Simulation summary

Calculations on the (11-20) surface of Ba2Pd6GeAs in R-3m (10.0 Å film) with DFT-HSE06 (remark: doubtful: it includes the strain energy of another functional's geometry) yield a surface energy γ of 0.8 J/m^2.